DFT results

DFT-HSE06 run on LaInPo2 (space group Amm2) finished: theoretical smallest valence-to-conduction band separation at the same k-point = 0.39 eV, theoretical E_g^SOC = 0.21 eV, theoretical min. direct gap (incl. SOC) = 0.25 eV
DFT-HSE06 run on Ce3InS6 (space group P21212) finished: theoretical smallest valence-to-conduction band separation at the same k-point = 1.80 eV